DFT results

When a substitutional zinc impurity in diamond cubic elemental silicon (charge -1, spin 1/2, about Cs symmetry, nucleus: Si with 4 Si at 2.36 Å, 5.94 Å from the atom with the most spin, mean of 2 alike) is calculated with PBEsol on HSE06 geometries (remark: the isotropic part lacks core polarization), the isotropic ²⁹Si hyperfine coupling a is -10.3 MHz and the axial ²⁹Si hyperfine coupling b (A∥ = a + 2b) is -3.94 MHz.